Simulation summary

r²SCAN gives tetragonal Hf5ScMn2Ru4 [I4/mmm, #139] (remark: doubtful: it includes the strain energy of another functional's geometry) a ΔH_mix relative to Sc3MnRu2 (P4/mmm) and Hf3MnRu2 (P4/mmm) of 12.03 meV atom⁻¹.